First-principles data

Q: What does r2SCAN+rVV10 give for cubic vanadium diselenide (Pa-3)?
A: The energy of the lowest non-ferromagnetic order relative to the ferromagnetic state is 16 meV per magnetic atom.

Q: What does r²SCAN give for triclinic Au2BaNbS4 (P1)?
A: The V/N is 24 Å3/atom.

Q: What does r²SCAN give for Sc4FeGa12 (Im-3m)?
A: The calculated density is 6.27 g/cm^3, the energy above the lowest-energy combination of other phases is 15 meV atom⁻¹, the cohesive energy is 3.70 eV atom⁻¹ and the Fermi-level density of states is 0.31 per eV per atom.

Q: What does r²SCAN give for the (301) facet of orthorhombic OsPaY (Pnma)?
A: The γ_surf is 1.5 J/m².

Q: What does r²SCAN give for PmScSiO5 (C2/c)?
A: The V/N is 12 Å3/atom.

Task: estimate the r2SCAN+rVV10 result for PdTa2O7 (P21/c).
Answer: calculated density 8.45 g/cm^3, energy above the lowest-energy combination of other phases 118 meV atom⁻¹ and cohesive energy 6.33 eV atom⁻¹

Q: What does r²SCAN give for Rb2NiSe3 (P-1)?
A: The calculated density is 4.31 g/cm^3, the energy above the lowest-energy combination of other phases is 2 meV atom⁻¹ and the cohesive energy is 3.18 eV atom⁻¹.

Task: estimate the r2SCAN+rVV10 result for monoclinic IrSbScTe5 (C2/m).
Answer: energy above the lowest-energy combination of other phases 57 meV atom⁻¹

Task: estimate the r2SCAN+U result for rhombohedral Cr2F9O3ScW2 (R32).
Answer: calculated density 5.43 g/cm^3 and energy above the lowest-energy combination of other phases 225 meV atom⁻¹

Task: estimate the r²SCAN result for tetragonal AuBaGaSe3 (P4/n).
Answer: V/N 27 Å3/atom

Q: What does r2SCAN+U+rVV10 give for VSe2O6 (P4cc) (remark: the magnetic order is undecided)?
A: The site magnetic moment (max.) is 0.72 μB, the magnetization is 0.05 T and the energy of the lowest non-ferromagnetic order relative to the ferromagnetic state is -2 meV per magnetic atom.

Q: What does r2SCAN+rVV10 give for monoclinic Mn2Sb4Zn3 (Cm)?
A: The heat of formation is -0.1 eV atom⁻¹.

Q: What does r²SCAN give for monoclinic Al3HfSi (Cm)?
A: The calculated density is 5.75 g/cm^3, the energy above the lowest-energy combination of other phases is 126 meV atom⁻¹, the cohesive energy is 4.59 eV atom⁻¹ and the Fermi-level density of states is 0.31 per eV per atom.

Task: estimate the r2SCAN+rVV10 result for cubic MgRu2Sb (Fm-3m).
Answer: heat of formation -0.2 eV atom⁻¹

Task: estimate the r²SCAN result for monoclinic HfN5SrY3 (C2/m).
Answer: V/N 15 Å3/atom

Task: estimate the r²SCAN result for hexagonal Co15Lu2Ru2 (P63/mmc).
Answer: calculated density 9.88 g/cm^3, energy above the lowest-energy combination of other phases 32 meV atom⁻¹, cohesive energy 4.92 eV atom⁻¹ and Fermi-level density of states 0.59 per eV per atom

Task: estimate the r²SCAN result for orthorhombic lithium aluminum hydride (Pbcn).
Answer: theoretical band gap E_g 3.7 eV

Task: estimate the optB86b-vdW result for rhombohedral Ba5Sb2Te4 (R-3m).
Answer: heat of formation -1.5 eV atom⁻¹

Task: estimate the r²SCAN result for Mn4Co8Ge3P (Pm-3m).
Answer: heat of formation -0.3 eV atom⁻¹

Task: estimate the r²SCAN result for tetragonal AlMnO6Os (P-421m).
Answer: V/N 10 Å3/atom

Q: What does r2SCAN+U give for orthorhombic CoMnO2 (Pna21)?
A: The bulk modulus is 130 GPa.

Q: What does r²SCAN give for chromium aluminum carbide MAX phase (P63/mmc)?
A: The heat of formation is -0.1 eV atom⁻¹.

Task: estimate the r2SCAN+rVV10 result for ScOs2As (Fm-3m).
Answer: bulk modulus 227 GPa

Task: estimate the r²SCAN result for Y2MnNi (Pmc21).
Answer: calculated density 5.45 g/cm^3, energy above the lowest-energy combination of other phases 45 meV atom⁻¹, cohesive energy 4.21 eV atom⁻¹ and Fermi-level density of states 0.64 per eV per atom